According to RPA+ on HSE06's orbitals, interstitial Ni (Ni_{i}) diffusion in boron nitride (zinc-blende, doubly positive, unpaired electrons: 2) (remark: In earlier runs, with structures that HSE06 relaxed itself, its barrier was 1.55 eV, so r2SCAN's may not suit this or the later methods; this method missed its lab check) has a three-dimensional diffusion barrier of 1.38 eV. At the DFT-r2SCAN level, the U2Co2Al(100) surface [P4/mbm, No. 127] (Al-terminated, with Co beneath) shows a workfunction of 4.11 eV. At the r²SCAN with HSE06 band edges level, an interstitial Li atom (Li_{i}) in t-hafnium(IV) oxide (defect formation energy minimized over growth conditions) (remark: further charges may be stable) shows an E_f(q = +1, E_F = E_VBM) of -3.12 eV. At the r²SCAN+rVV10 with HSE06 band edges level, an interstitial H atom (H_{i}) in zinc telluride [F-43m, No. 216] shows a (−/+) level relative to the valence band maximum of 1.01 eV and a (−/+) level's depth below the conduction band minimum of 1.30 eV.